formula	space group	functional	atomic volume [Å³ per atom]
CuLaN2Sr	Pnma, #62	r2SCAN	18.7
FeGe2Mn	Pmm2, #25	r2SCAN	14.8